Computed values

Compound	Symmetry	Theory	Enthalpy of formation [eV per atom]
hexagonal PdInBi	P63mc, #186	HSE06	-0.3